Compound	Symmetry	System	Functional	Remark	Result
elementary step NH2(ads) + O(ads) → NH(ads) + OH(ads) on C54-TiSi2(111) with Si termination	-	-	optB88-vdW//rev-vdW-DF2	the same calculation in rev-vdW-DF2 missed its lab check; the surface itself rearranges	activation energy Ea (reference: reactants adsorbed separately) 0.89 eV
(2×1)-reconstructed Si(100) with OH/H-capped dimers (one of each per dimer), every OH on the same side of the row	-	etch step (*Si)2(*SiH)Si(OH) + H2O(g) + H2O(g) → (*Si)(*SiH)Si(OH)2 + *SiH + H2O(g) (H2O breaking the Si-Si back bond, with a second H2O as the proton's relay), in-plane supercell area: 1.18 nm2	rev-vdW-DF2//r2SCAN+rVV10	not checked against measurements; a better way to the gas may need less	energy to desorb the gaseous product 0.50 eV
amorphous InGaZnO4 of low density (5.24 g/cm³)	-	H atom (neighbours Zn at 1.65 Å (which has 3 O), In at 1.83 Å (4 O); nearest O at 2.75 and 2.96 Å) at an O vacancy holding one H (charge +1; as H on metal; the missing O was bonded to 2 In and 2 Zn; nearest metals Zn at 1.7 Å, In at 2.3 Å, Zn at 2.4 Å, In at 2.8 Å and Zn at 4.3 Å)	LAK on r2SCAN geometries	such values missed their lab check, which had only other elements; a learned potential made the glass; includes a lasting rearrangement of the glass	²H C_Q 0.075 MHz; ηQ 0.26
the gas-phase ligand exchange Cu(acac)2 + SiH3N(CH3)2 → Cu(N(CH3)2)(acac) + SiH3OC(CH3)(CHC(CH3)(O))	-	acac: acetylacetonate	transition-state theory with Eckart tunneling on ωB97M-V//ωB97X-D3(BJ)	not checked against measurements	log10 rate constant (cm3 molecule-1 s-1, 100 °C, high-P limit) -25.8; log10 rate constant (cm3 molecule-1 s-1, 200 °C, high-P limit) -23.7; log10 rate constant (cm3 molecule-1 s-1, 300 °C, high-P limit) -22.3; log10 rate constant (cm3 molecule-1 s-1, 400 °C, high-P limit) -21.3
step Mo(OH)* + H* ⟶ H2O* + Mo* on the Mo(111) slab	-	-	rev-vdW-DF2	this method puts whole depositions too far uphill	ΔE_rxn (species adsorbed separately) 1.39 eV
lone ruthenium atom adsorbed on the (11-21) plane of its own hcp crystal (Ru)	-	without surface reconstruction	DFT (PBEsol)	the same calculation in r2SCAN missed its lab check; this ideal face wouldn't be stable in equilibrium; the path runs obliquely to this direction	migration barrier parallel to [1-10] 1.14 eV; migration barrier perpendicular to [1-10] 1.14 eV
V_Si near the interface of 4H-SiC with SiO2 on both polar c-plane faces	-	0.7 Å into the 4H-SiC from interface 1, the Si face, (0001), of 4H-SiC against SiO2, at a site bonded to 3 C + 1 O	HSE06 hybrid DFT	one site in one model; this method missed its lab check	isotropic part of the C-13 hyperfine tensor on the atom with the most spin, charge state -3 139.1 MHz
free pair of neutral beryllium and tin atoms	-	minimum-energy electronic state among those found	scalar-relativistic r2SCAN	-	highest occupied one-electron energy level at an internuclear separation of 0.125 Å -7.88 eV; highest occupied one-electron energy level at an internuclear separation of 0.15 Å -7.84 eV; highest occupied one-electron energy level at an internuclear separation of 0.2 Å -6.66 eV; highest occupied one-electron energy level at an internuclear separation of 0.25 Å -6.18 eV; highest occupied one-electron energy level at an internuclear separation of 0.3 Å -6.26 eV; highest occupied one-electron energy level at an internuclear separation of 0.35 Å -6.40 eV
bare anatase TiO2(101) surface	-	etch step *TiCl3 + HCl(g) → *TiCl3-Cl + H (on 1 O) (HCl splitting its H-Cl bond; once the site has reacted with 3 HCl), in-plane supercell area: 1.16 nm2	r2SCAN+rVV10	not checked against measurements; a higher saddle may lie on the way; a lower path may exist; other bonds change too; the product isn't quite the equation's; the saddle covers only a later part of the step; the saddle covers only part of the step; the saddle may be that of another motion	activation barrier in the reverse direction 0.69 eV
α-quartz silicon(IV) oxide	No. 154	nearest-neighbor V_Si–H_i pair, charge -1, C1 symmetry, atom: the defect's H, with 1 O as neighbours	r2SCAN meta-GGA	may depend on the cell's size and k-points	H...O separation to the closest acceptor toward which the O-H bond is directed 1.44 angstrom; O···O distance to the nearest acceptor that the O–H bond points toward 2.5 angstrom; donor–hydrogen–acceptor angle for O–H and the nearest acceptor it faces (O) 175 °
Zr-substituted rutile TiO2 (5 Zr_Ti per 8-f.u. cell)	-	one quasi-random cell, stress-free, space group Imm2, the ideal rutile cell's axes a ≤ b, single domain at 0 K and fixed strain	DFT-LDA	the same calculation in r2SCAN+rVV10 missed its lab check; the cell is polar, so this may be a frozen ferroelectric's response; undoped rutile TiO2 comes out much too soft	dielectric constant along c between fields of ±1 MV/cm 52.8; induced polarization ΔPc (E ∥ c, 1 MV/cm) 4.59 μC/cm2; c-axis energy storage density (ESD) at 1 MV/cm 2.29 J/cm³
one Na atom on free-standing pristine monolayer 1H-MoS2, at 2% biaxial tension	-	where it lands	r2SCAN+rVV10	-	Bader charge on the Na atom 0.91 e; distance of closest approach between Na and S atoms 2.76 angstrom
vapor-phase conversion of HfCl4 and SiH3 into HfCl3 and SiH3Cl by an abstraction mechanism	-	-	PW6B95-D3(BJ)//ωB97X-D3(BJ)	the same calculation in ωB97M-V missed its lab check on activation energies; the saddle lies below the separated products; strong spin-orbit coupling is left out	ΔH‡ (298 K, doublet path, vs. separated reactants) 27.5 kJ mol⁻¹
gallium mononitride	No. 186	ordered alloy with Al substituting for 1 of 8 Ga atoms, wurtzite, charge-neutral Ga7AlN8 supercell, space group P3m1, (10-10)[-12-10] shear, other stress components relaxed	r2SCAN meta-GGA	-	ε⊥ (normal to the slip plane) at shear strain γ = 21% 2.5 %; ε⊥ (normal to the slip plane) at shear strain γ = 24.5% 3.1 %; ε⊥ (normal to the slip plane) at shear strain γ = 28% 3.6 %; ε⊥ (normal to the slip plane) at shear strain γ = 31.5% 4.1 %
wurtzite Al0.67Sc0.33N(0001) film sandwiched between Al-terminated CoAl(001) electrodes under short-circuit conditions	-	8-cation-layer monodomain film, minority cations ordered in zigzag chains, sharp interfaces, CsCl-structure CoAl electrodes strained to the film lattice	RPBE on r2SCAN+rVV10 geometries	the same calculation in r2SCAN+rVV10 missed its lab check; sensitive to spin; includes any change in the interface's bonding	ΔφBn on switching P from pointing toward the electrode to pointing away from it -0.82 eV
baddeleyite-type hafnium dioxide	-	Cr_i center	r2SCAN with HSE06 band edges	a lower state may be missing; an unsure finite-size correction	zero-phonon line for electron capture in charge state +3 3.52 eV; reorganisation energy λ for electron capture by a centre of charge +3 1.40 eV; average phonon energy for electron capture in charge state +3 55 meV; lower-bound estimate of the Huang–Rhys parameter S for electron trapping in charge state +3 25.7; classical ΔEb for nonradiative electron capture at charge +3 0.80 eV; emission linewidth at 300 K for electron capture by the +3 charge state 0.74 eV
free-standing (011) slab of polar orthorhombic (Pca21) ZrO2 with 8 cation layers	-	polar along c, each face carrying 3 H2O per 38 Å² surface cell	LDA on r2SCAN+rVV10 geometries	the same calculation in r2SCAN+rVV10 missed its lab check; includes the effect of the field from its faces' net charge; rough, as the bare film leaves this phase	total-energy change on adsorption per H2O added to the pristine slab (negative if stabilizing) -1.411 eV
cassiterite (tin(IV) oxide)	-	N_O center, q = -1, defect density 1×10²⁰ cm⁻³, without phonon-carrier scattering, orientational average	PBEsol (partly with r2SCAN force constants) + T-matrix and Boltzmann transport	the same calculation in r2SCAN missed its lab check on dopants that give free carriers; the defect's scattering is probably a little low	κL (300 K, defect IFC perturbation only) 36.0 W/mK
reaction Ir(EtCp)(CO)2* + O* → Ir(CO)2* + cyclo[C(CH2CH3)(O)CHCHCHCH]* on Ir(111)	-	-	harmonic transition-state theory on optB88-vdW//rev-vdW-DF2	the same calculation in rev-vdW-DF2 missed its lab check on barriers; the saddle is only one stage's, and another may be higher; a lower path, on which other bonds change too, may exist; a much lower path may exist; DFT didn't follow the whole path	base-10 logarithm of the per-site forward rate constant in s⁻¹ at 200 °C and unit coverages -3.2; base-10 logarithm of the per-site forward rate constant in s⁻¹ at 300 °C and unit coverages -0.4; base-10 logarithm of the per-site forward rate constant in s⁻¹ at 400 °C and unit coverages 1.7; log10 kb (s⁻¹ per site, unit coverages) at 300 °C 1.1
Ga2O3 in the amorphous state	-	Ga atom (with a share of the trapped electrons; neighbours O at 1.86, 1.89 and 1.94 Å; nearest metal Ga at 2.41 Å; 3.6 Å from the defect) at an O vacancy holding one H (charge -1; as H on metal; the missing O was bonded to 4 Ga; nearest metals Ga at 1.9 Å, Ga at 2.1 Å, Ga at 2.2 Å, Ga at 2.3 Å and Ga at 3.2 Å)	HSE06 ΔSCF on r2SCAN geometries	not checked against measurements; a learned potential made the glass; metals trap two of the electrons, and in HSE06 such forms are almost never as stable as charge +1; without the cell's charged background, about 0.2 eV higher per unit of positive charge	XPS chemical shift ΔEb of the Ga 2p level relative to its mean in the defect-free film -0.43 eV
free pair of neutral aluminum and chromium atoms	-	ΔE = E_pair − ΣE_atom, lowest electronic state identified	scalar-relativistic MP2	not checked against measurements	interatomic potential at 1.1 Å 40.58 eV; interatomic potential at 1.5 Å 8.301 eV; interatomic potential at 1.6 Å 6.095 eV; interatomic potential at 1.8 Å 2.620 eV; interatomic potential at 2 Å 0.643 eV; interatomic potential at 2.2 Å -0.224 eV
gaseous SnH3(NiPr2)	-	name: (diisopropylamido)trihydridotin	binary-encounter-Bethe (BEB) theory on Hartree-Fock orbitals with an ωB97M-V threshold	not checked against measurements	maximum total ionisation cross section by electron impact 23.0 Å²; peak position of the electron-impact ionization cross section 72 eV
a-In–Ga–Zn–O with cation ratio In:Ga:Zn = 2:1:1	-	O atom (bonded to 2 In and 1 Ga; to 2 In and 2 Ga without the defect; 3.31 Å from the defect) at an O vacancy holding one H (charge -1; as H on metal; the missing O was bonded to 1 In, 1 Ga and 1 Zn; nearest metals Zn at 1.9 Å, In at 2.2 Å, Ga at 2.4 Å, Ga at 3.0 Å and Ga at 3.4 Å)	r2SCAN meta-GGA	such values missed their lab check; a learned potential made the glass; metals trap two of the electrons, and in HSE06 such forms are almost never as stable as charge +1; includes a lasting rearrangement of the glass	¹⁷O quadrupole coupling C_Q (eQV_zz/h) 3.96 MHz; ηQ 0.88
gaseous GaEt3	-	name: triethylgallium (TEGa)	ωB97M-V//ωB97X-D3(BJ)	not checked against measurements	adiabatic ionisation potential (AIP) 7.95 eV